gaseous SnCl4(OH2), name: aquatetrachlorotin | ωB97X-D3(BJ) | shortest Sn–Cl bond length (central atom to ligand) 2.280 angstrom | longest Sn(center)–Cl(ligand) distance 2.304 angstrom | internuclear separation R(Sn–O) 2.477 angstrom | smallest ∠(Cl–Sn–Cl) 100 ° | ∠(Cl–Sn–Cl)_max 117 ° | minimum bond angle θ(Cl–Sn–O) 78 °
bare Pt(111), reaction MoCl5 → MoCl4* + Cl* at a full inhibitor layer of acetic acid (bound by AcOH → C2H3O2* + ½ H2; 7.2 per nm²), less one molecule per cell,, 1.67 nm² cell | r2SCAN+rVV10 (remark: the inhibitors move aside, over an unknown barrier) | length of the reacting Mo–Cl bond in the transition-state structure 3.19 angstrom | length of the reacting Cl–Pt bond in the transition-state structure 2.28 angstrom
clean Cu(111), ordered monolayer of the phosphonic acid C11H26NO3P (R-PO(OH)2 → RPO3H* + ½ H2, R = 11-aminoundecyl), 5.21 molecules per nm², 2 per cell | optB88-vdW on rev-vdW-DF2 geometries (remark: this kind of calculation missed its lab check; such changes were mostly too negative; noisy by about 0.05 eV) | work function shift ΔΦ on coating -0.88 eV
Ru-site Rh in amorphous Ru70Ta30, mean over sites | PBEsol on r2SCAN geometries (remark: not checked against measurements; a learned potential made the glass; sites were chosen for an easy hop of the host's atom) | attractive interaction energy with a neighbouring Ru vacancy (negative if repulsive) 0.06 eV | migration energy for exchange with a neighbouring Ru vacancy 0.31 eV
vanadium on S's site in free-standing monolayer 2H-WS2 | r2SCAN+rVV10 (remark: such values missed their lab check) | (+/0) charge transition level above the VBM 0.31 eV | (+/0) charge transition level below the CBM 1.66 eV | (+1/0) transition level referenced to vacuum -5.64 eV | (0/-) charge transition level above the VBM 1.76 eV | (0/-) charge transition level below the CBM 0.22 eV | (0/-1) transition level referenced to vacuum -4.20 eV
the gas-phase reaction Rh(CH2CHCHCH2)Cp → Rh(CH2CHCHCH2) + Cp | PBE0-D3(BJ) (remark: not checked against measurements) | reaction enthalpy at 298 K 427.1 kJ/mol | entropy of reaction at 298 K and 1 bar 220 J/(mol K)
[Fe(CN)6]3- (solvent: water), octahedral, doublet, ligand bound by 6 C; ligand, in any protonation state: cyanide | B3LYP-D4/C-PCM with no outer waters (remark: a species' energy may be somewhat high, as it was relaxed in another filling of its open shell) | zero-point vibrational energy 128.9 kJ/mol | number of atoms coordinated to Fe 6
interstitial Co atom in fluorinated silicate glass (SiOF) containing 7% F, charge 0, mean over cells | r²SCAN (remark: not checked against measurements; the glass is a bond-switching model) | migration barrier over 10 Å from the lowest-energy site 1.11 eV
fcc Cu(001) / Al-terminated L12 Al3Sc(001) junction, listed from the bottom up, matched at 13:5 surface cells, strained by up to 0.1%, each crystal's close-packed rows turned from the last one's by 15° | r²SCAN (remark: an idealized interface) | net Bader charge of the lower Cu normalized to interface area -7.3 e/nm² | Bader net charge per unit area, upper Al3Sc 7.3 e/nm²
gas-phase dissociation ZrCl4(py) → ZrCl3(py) + Cl, py: pyridine | B2GP-PLYP-D3(BJ)//ωB97X-D3(BJ) (remark: not checked against measurements) | dissociation energy at 0 K 4.75 eV
monoclinic HfO2 (space group P21/c), Ca migration by the interstitial mechanism, path: the lowest for long-range travel within one plane, charge +2 | HSE (remark: not checked against measurements) | activation barrier for hopping 2.26 eV
a-GaZnO (Ga:Zn = 1:1), Ga atom (bonded to 5 O; to 4 O without the defect; 3.72 Å from the defect) at interstitial H (charge -1; as H on metal; nearest metals Zn at 1.6 Å, Ga at 2.2 Å, Ga at 2.4 Å, Ga at 2.9 Å and Ga at 3.0 Å) | LAK on r2SCAN geometries (remark: such values missed their lab check; a learned potential made the glass; usually not the lowest form at this charge) | quadrupole interaction constant C_Q of the ⁷¹Ga nucleus -10.9 MHz